Computed values

optB88-vdW predicts that a neutral Hf vacancy in HfZrCS (P-3m1) (32-atom cell, from the pure elements) (remark: doubtful: it includes the strain energy of another functional's geometry) has a defect formation energy of 4.2 eV.
HSE predicts that neutral v_Ni (11-fold site) in HfNi₆Si₄ (P6̄m2, No. 187) (pure-element reservoirs, 33-atom supercell) (remark: doubtful: it includes the strain energy of another functional's geometry) has a defect formation energy of 1.9 eV.
GGA-PBEsol predicts that neutral Al_Fe (site 2 of 2) in UFe₈Al₄ (C2/m, No. 12) (pure-element reservoirs, 26-atom supercell) (remark: doubtful) has a defect formation energy of -1.2 eV.
GGA-PBEsol gives neutral v_Cu in Au₅Ag₂Cu (C2/m, No. 12) (pure-element reservoirs, 32-atom supercell) a defect formation energy of 0.5 eV.
r²SCAN gives neutral Asᵢ in AsP₃ (R3, No. 146) (36-atom supercell, P-rich conditions) a defect formation energy of 2.2 eV.
r²SCAN+D3(BJ) gives a neutral Sc-on-Ru antisite in Sc5RuPd4 (P4/mmm) (40-atom cell, from the pure elements) (remark: doubtful: it includes the strain energy of another functional's geometry) a defect formation energy of 2.4 eV.
rev-vdW-DF2 predicts that a neutral Co vacancy (site 1 of 2) in MgCo (Fd-3m) (24-atom cell, Co-rich) (remark: doubtful: it includes the strain energy of another functional's geometry) has a defect formation energy of 1.8 eV.
SevenNet-l3i5 (machine-learned potential) predicts that neutral Ni_Y in Y₂Ni₃ZnGa₄ (P4̄m2, No. 115) (pure-element reservoirs, 30-atom supercell) has a defect formation energy of 3.3 eV.
SCAN+rVV10 predicts that neutral v_Te (site 1 of 2) in BeZnTe₂ (Pmc2₁, No. 26) (pure-element reservoirs, 32-atom supercell) (remark: doubtful: it includes the strain energy of another functional's geometry) has a defect formation energy of 3.6 eV.
r²SCAN+SOC predicts that a neutral Ta-on-W antisite in Ta2NbWC3 (R3m) (28-atom cell, from the pure elements) (remark: doubtful: it includes the strain energy of another functional's geometry) has a defect formation energy of -1.2 eV.
HSE gives neutral Cᵢ in AuCu₁₄Zn (Amm2, No. 38) (pure-element reservoirs, 48-atom supercell) (remark: doubtful: it includes the strain energy of another functional's geometry) a defect formation energy of 3.1 eV.
r²SCAN+rVV10 gives neutral v_Al (site 4 of 5) in ScAl₅N₆ (P3m1, No. 156) (pure-element reservoirs, 48-atom supercell) a defect formation energy of 9.2 eV.
PBEsol+D3 gives neutral v_Cu in LaCuO₃ (P2₁/c, No. 14) (pure-element reservoirs, 40-atom supercell) (remark: doubtful: it includes the strain energy of another functional's geometry) a defect formation energy of 4.2 eV.
PET-OMat-S (machine-learned potential) gives neutral Y_Ba in Ba₂YAg₃Bi₄ (P4̄m2, No. 115) (pure-element reservoirs, 30-atom supercell) a defect formation energy of 1.6 eV.
r²SCAN+D3(BJ)+SOC predicts that neutral v_N (site 4 of 5) in Hf₈CN₇ (P2/m, No. 10) (pure-element reservoirs, 32-atom supercell) (remark: doubtful: it includes the strain energy of another functional's geometry) has a defect formation energy of 3.8 eV.
HSE gives neutral v_Ag (site 1 of 2) in Ag₃Sn (I4/mmm, No. 139) (32-atom supercell, Ag-rich conditions) (remark: doubtful: it includes the strain energy of another functional's geometry) a defect formation energy of 0.3 eV.
r²SCAN gives neutral v_Hf in Hf₂AlN (R3̄m, No. 166) (pure-element reservoirs, 28-atom supercell) a defect formation energy of 2.4 eV.
GGA-PBEsol predicts that a neutral vanadium-on-Te antisite (next to 1 Ag and 2 V) in SrAgVTe₃ (P2₁/m, No. 11) (pure-element reservoirs, 24-atom supercell) has a defect formation energy of 3.6 eV.
GGA-PBEsol gives a neutral Au vacancy (site 3 of 3) in Sr2Au4AgZn3 (P-4m2) (30-atom cell, from the pure elements) a defect formation energy of 0.7 eV.
PET-OMat-S (machine-learned potential) gives a neutral N vacancy (site 3 of 3) in Zr4NbN5 (R-3m) (30-atom cell, from the pure elements) a defect formation energy of 3.3 eV.
mBEEF gives neutral Hᵢ in Hf₂S₃ (R3̄, No. 148) (30-atom supercell, S-rich conditions) (remark: doubtful: it includes the strain energy of another functional's geometry) a defect formation energy of 0.5 eV.
GGA-PBEsol predicts that neutral v_N (next to 2 Al and 2 Ga) in In₂GaAl₂N₅ (I4̄m2, No. 119) (pure-element reservoirs, 50-atom supercell) has a defect formation energy of 3.9 eV.
AM05 gives neutral Cuᵢ in Li₂ScMnS₄ (P2/m, No. 10) (pure-element reservoirs, 32-atom supercell) (remark: doubtful: it includes the strain energy of another functional's geometry) a defect formation energy of 0.6 eV.
r²SCAN gives neutral v_Hf in Hf₆O (R3̄, No. 148) (28-atom supercell, O-rich conditions) a defect formation energy of 2.1 eV.